Computed values

We ran RPBE on the (001) surface plane of UIr2Si2 [I4/mmm, no. 139] and found that its DFT-RPBE adsorption energy E_ads of H is -0.37 eV, its energy of adsorption of CO (GGA-RPBE) is -1.55 eV and its relative adsorption energy E_ad(H) − E_ad(CO) at the RPBE level is 1.18 eV.
When the (100) surface plane of Rh3Cd2Ge [Cmmm, no. 65] is calculated with RPBE, the DFT-RPBE adsorption energy E_ads of H is -0.27 eV, the energy of adsorption of CH3 (GGA-RPBE) is 1.26 eV and the relative adsorption energy E_ad(H) − E_ad(CH3) at the RPBE level is -1.53 eV.
We ran RPBE on the (001) surface plane of NiSbAs [Pbca, no. 61] and found that its DFT-RPBE adsorption energy E_ads of H is 0.41 eV.
We ran RPBE on the (001) surface of ThU3Re8 [Cm] and found that its DFT-RPBE adsorption energy E_ads of H is -0.79 eV.